1. zirconium(III) nitride (ZrN) (space group Fm-3m, #225), uniaxial strain ε$_{zz}$, z ⊥ (100), ε$_{xx}$ = ε$_{yy}$ = ε$_{xy}$ = 0: r2SCAN meta-GGA longitudinal elastic constant C$_{L}$ in the small-strain limit 541 GPa